Computed values

We ran r2SCAN+rVV10 on the band of the bend of OH bonded to Si (mixed with the Si-O stretch of OH bonded to Si; motion of the slab's own bonds; the higher in wavenumber of 2 such; one mode per cell) at the reacting site after the step Hf-O-H* + TiCl4 → Hf-O-TiCl3* + HCl (earlier: HfCl4 binds at O-H and loses Cl as HCl, then H2O replaces the grafted group's Cl with OH, releasing HCl (three times)) on α-cristobalite SiO2(101) with 4.9 single silanols per nm² (1.6 nm² cell) (remark: such values missed their lab check in r2SCAN+rVV10; the product may have lower forms) and found that its harmonic wavenumber is 959 1/cm.